According to HSE06, a Mn dopant on a Si site in β-silicon nitride (charge -2, spin 5/2, about Cs symmetry, nucleus: Mn with 4 N at 1.97 to 1.99 Å, part of the defect and with the most spin) (remark: transition-metal guests' couplings missed their lab check; the orbital term is left out, and may be large) has a ⁵⁵Mn principal hyperfine coupling constant of smallest magnitude of -108 MHz, a ⁵⁵Mn principal HFCC A_ii (intermediate in magnitude) of -111 MHz, an A(⁵⁵Mn) principal value of largest magnitude of -113 MHz and a core-polarization (CP) term of the ⁵⁵Mn isotropic HFCC of -220 MHz.
According to HSE06, a substitutional Mn dopant in diamond cubic silicon [Fd-3m] (charge -2, spin 5/2, about Td symmetry, nucleus: Mn with 4 Si at 2.43 to 2.44 Å, part of the defect and with the most spin) (remark: transition-metal guests' couplings missed their lab check; the orbital term is left out, and may be large) has a ⁵⁵Mn principal hyperfine coupling constant of smallest magnitude of -47.9 MHz, a ⁵⁵Mn principal HFCC A_ii (intermediate in magnitude) of -47.9 MHz, an A(⁵⁵Mn) principal value of largest magnitude of -47.9 MHz and a core-polarization (CP) term of the ⁵⁵Mn isotropic HFCC of -211 MHz.
At the HSE06 level, a Mn dopant on a Hf site in monoclinic hafnia (charge -1, spin 2, about C1 symmetry, nucleus: Mn with 6 O at 1.88 to 2.26 Å, part of the defect and with the most spin) (remark: transition-metal guests' couplings missed their lab check; the orbital term is left out, and may be large) shows a ⁵⁵Mn principal hyperfine coupling constant of smallest magnitude of -72.6 MHz, a ⁵⁵Mn principal HFCC A_ii (intermediate in magnitude) of -156 MHz, an A(⁵⁵Mn) principal value of largest magnitude of -173 MHz and a core-polarization (CP) term of the ⁵⁵Mn isotropic HFCC of -248 MHz.
At the HSE06 level, a Mn dopant on a Zn site in wurtzite zinc oxide (charge +1, spin 2, about Cs symmetry, nucleus: Mn with 4 O at 1.88 to 1.94 Å, part of the defect and with the most spin) (remark: transition-metal guests' couplings missed their lab check; the orbital term is left out, and may be large) shows a ⁵⁵Mn principal hyperfine coupling constant of smallest magnitude of -73.1 MHz, a ⁵⁵Mn principal HFCC A_ii (intermediate in magnitude) of -139 MHz, an A(⁵⁵Mn) principal value of largest magnitude of -159 MHz and a core-polarization (CP) term of the ⁵⁵Mn isotropic HFCC of -234 MHz.